Calculated properties

GGA-PBEsol predicts that a neutral P vacancy in BaCuPS4 (I-4) (28-atom cell, from the pure elements) has a ΔEf of 1.96 eV.